First-principles data

1. ZrSnSe3S (Pmn21): r²SCAN+rVV10 shifted to the HSE06 gap static index of refraction (electronic only) 3.17, high-frequency dielectric constant 10.0, refractive index n (λ = 589 nm) 3.84, long-wavelength birefringence 0.431, birefringence value (Δn) at λ = 589 nm 1.598, direct-transition absorption onset at α = 1 × 10⁴ cm⁻¹ 1.13 eV
2. Yb5Pb3 (P63/mcm): r²SCAN μ_0M_s 0.058 T, Fermi-level spin polarization -73 %
3. Sr9In3O2 (P-3m1): r²SCAN enthalpy of formation -1.11 eV atom⁻¹
4. TaNiRuZn (F-43m): r²SCAN tantalum 5d density of states at the Fermi energy per eV per tantalum atom 0.73, nickel 3d density of states at the Fermi energy per eV per nickel atom 0.87, ruthenium 4d density of states at the Fermi energy per eV per ruthenium atom 0.60, zinc 3d density of states at the Fermi energy per eV per zinc atom 0.015
5. Sc3As2P (P-3m1): r²SCAN imaginary part of the interband dielectric function at 0.5 eV 3.3, imaginary part of the interband dielectric function at 0.75 eV 0.59, imaginary part of the interband dielectric function at 1 eV 4.7, imaginary part of the interband dielectric function at 1.25 eV 16, imaginary part of the interband dielectric function at 1.5 eV 16, imaginary part of the interband dielectric function at 2 eV 13
6. BaPtBiSb (Cmcm): r²SCAN+rVV10 Ba 5p orbital occupancy per atom 6.0, barium 5p band centre (filled states only, Fermi level at zero) -13.93 eV, Pt 5d orbital occupancy per atom 9.2, platinum 5d band centre (filled states only, Fermi level at zero) -3.35 eV, Bi 6s orbital occupancy per atom 1.8, bismuth 6s band centre (filled states only, Fermi level at zero) -11.18 eV
7. CrVS3 (R-3): r²SCAN mn* parallel to the (001) plane 5.1 m0, effective electron mass in the c direction 2.7 m0
8. NaMn5Se8 (Cm): r²SCAN enthalpy of formation -0.82 eV atom⁻¹
9. Li3Tm2ScSe6 (C2/m): r²SCAN (remark: 4f levels left out) E above hull 3 meV/atom, mass per unit volume 5.56 g/cm³
10. KFeAlF6 (C2/c): r²SCAN+U mean atoms-in-molecules (AIM) charge on K 0.92 e, mean atoms-in-molecules (AIM) charge on Fe 1.60 e, mean atoms-in-molecules (AIM) charge on Al 2.63 e, mean atoms-in-molecules (AIM) charge on F -0.86 e
11. Lu2Nb2O7 (Fd-3m): r²SCAN wavelength of the dip in reflectivity 510 nm, reflectance at the local minimum of the reflection spectrum 12 %
12. CaLaInSn (Pmmm): r²SCAN electronic density of states at the Fermi level N(EF) 0.42 per eV per atom
13. RbGdMo2O8 (P-3m1): r²SCAN electric field gradient Vzz at Rb -4.16 ×10²¹ V/m², (Vxx − Vyy)/Vzz at the Rb site 0.00, magnitude of the Rb quadrupole coupling constant 13.4 MHz, highest-frequency Rb NQR line 6.71 MHz, electric field gradient Vzz at Gd -10.1 ×10²¹ V/m², (Vxx − Vyy)/Vzz at the Gd site 0.00
14. Ag2Au5Zn2In (P4/mbm): r²SCAN absorption cross section per particle volume (C_abs/V) for a small sphere immersed in water, 400 to 700 nm 17 μm²/μm³, absorption cross section per particle volume (C_abs/V) for a small sphere immersed in water, 700 to 1350 nm 2.2 μm²/μm³
15. La2ScAlO (P4/mmm): r²SCAN G-modulus 36.5 GPa, Young's modulus (Y) 93.8 GPa, ν 0.29, mass per unit volume 5.29 g/cm³, bulk modulus B 71.0 GPa, universal elastic anisotropy index 1.6
16. Mg5VRh6 (Cmmm): r²SCAN vanadium 3d density of states at the Fermi energy per eV per vanadium atom 1.10, rhodium 4d density of states at the Fermi energy per eV per rhodium atom 0.46
17. C14H12N2NiO2 (P21/c): r²SCAN+rVV10 energy separation between the two highest valence bands 0.00 eV
18. HfPd2Au4 (C2/m): r²SCAN B0 166 GPa
19. Sr3Ga2Al4 (P-6m2): r²SCAN μ_0M_s 0.004 T, Fermi-level spin polarization 13 %
20. CaZrWO6 (P-31c): r²SCAN average volume per atom 13.4 Å^3/atom
21. La6IrAg5 (Cmmm): r²SCAN B0 60 GPa
22. Ta2Ni9Al (P4/mmm): r²SCAN absorption cross section per particle volume (C_abs/V) for a small sphere immersed in water, 400 to 700 nm 9.4 μm²/μm³, absorption cross section per particle volume (C_abs/V) for a small sphere immersed in water, 700 to 1350 nm 2.2 μm²/μm³
23. Zr3Ta2C5 (R-3m): r²SCAN ε1 at 633 nm 4.0, imaginary relative permittivity (2nk) at 633 nm 5.9
24. NiCr3(OH)6Cl2 (R-3m): r²SCAN+U effective density of states in the valence band at 300 K 2.2e+21 cm⁻³, splitting between the top valence band and the next same-spin band 0.00 eV, energy spacing ΔE between the α- and β-spin valence-band tops 2.25 eV
25. Zr2PdAl6 (P-3m1): r²SCAN (remark: metallic, and in good metals electrons carry most of the heat) ratio of bulk modulus to shear modulus 2.06, speed of sound (longitudinal) 6.33 km/s, S-wave velocity VS 3.44 km/s, average speed of sound 3.83 km/s, Debye temperature (ΘD) 443 K, κL,min 1.1 W m-1 K-1
26. Ba8AgBi5 (I-4): r²SCAN+rVV10 shifted to the HSE06 gap static index of refraction (electronic only) 3.39, high-frequency dielectric constant 11.5, refractive index n (λ = 589 nm) 4.21, long-wavelength birefringence 0.212, birefringence value (Δn) at λ = 589 nm 0.219, direct-transition absorption onset at α = 1 × 10⁴ cm⁻¹ 1.23 eV
27. NaLiPaBr6 (P-31c): r²SCAN+rVV10 closest Li–Br contact distance 2.74 Å, closest Pa–Br contact distance 2.80 Å, closest Na–Br contact distance 2.95 Å
28. MnRhGa2 (P4/mmm): r²SCAN magnetic moment 0.70 Bohr magnetons per atom
29. UNiRuPt (Pmmm): r²SCAN bare intraband plasma frequency ħω_p 3.00 eV, smallest principal Drude plasma energy ħω_p 2.69 eV, energy of the lowest plasmon mode 14.92 eV, solar energy absorption of an opaque layer 43 %, VLT (10 nm film) 15 %, hyperbolic bandwidth 0.00 eV
30. CsPd(SO4)2 (P-1): r²SCAN μ_0M_s 0.061 T
31. RbLaCu2F8 (I422): r²SCAN+U average volume per atom 15.5 Å^3/atom
32. PaNpO6 (I4/mmm), 237Np Mössbauer spectrum: r²SCAN Np Mössbauer isomer shift with respect to NpAl2 -81 mm/s, Np quadrupole coupling constant -97.69 mm/s, electric field gradient Vzz at Np -49.9 ×10²¹ V/m², (Vxx − Vyy)/Vzz at the Np site 0.00